Simulation summary

- Co2Al2Ge [P-3m1]: HSE06 hybrid DFT computed bandgap energy 0.00 eV